Q: What does N12 give for the (0 1 0) face of NiCuAl [Cmcm] (5.9 Å film) (remark: doubtful)?
A: The D(E) averaged from about 0.2 eV below to about 0.2 eV above E_F is 0.444 states/eV per atom.

Q: What does HSE06+D3 give for a sheet of InGaSe2 [C2/m] (2 layers)?
A: The electron affinity (EA) is 3.98 eV.

Q: What does r2SCAN give for the (1 1 0) face of Pd2Au2Cu [C2/m] (14.1 Å film)?
A: The mean NN distance is 2.674 Å, the slab thickness between the outermost nuclei is 13.35 Å and the minimum nearest-neighbour distance is 2.558 Å.

Q: What does r2SCAN give for the (1 1 0) face of InGa2Sb3 [C2221] (12.0 Å film)?
A: The D(E) averaged from about 0.2 eV below to about 0.2 eV above E_F is 0.378 states/eV per atom.

Q: What does r2SCAN+SOC give for a neutral Te-site vacancy (4-fold site) in BaMo6Te8 [R-3] (30-atom cell) (remark: doubtful: the average over energy may be far from the value at the Fermi level itself, and can even change the other way)?
A: The D(E) averaged from about 0.4 eV below to about 0.4 eV above E_F is 0.336 states/eV per atom.

Task: estimate the HISS result for La6IrO12 [R-3] (remark: doubtful).
Answer: calculated maximum gap around the Fermi energy 2.836 eV

Q: What does r2SCAN+SOC give for a substitutional Sb impurity at the Nb site (next to 2 C and 4 N) in TiNb3C2N2 [I4/mmm] (1 in 12)?
A: The D(E) averaged from about 0.4 eV below to about 0.4 eV above E_F is 0.375 states/eV per atom.

Q: What does HSE06 give for the (001) surface of CaNiGa2 [Cmcm] (10.3 Å film)?
A: The D(E) averaged from about 0.2 eV below to about 0.2 eV above E_F is 0.390 states/eV per atom.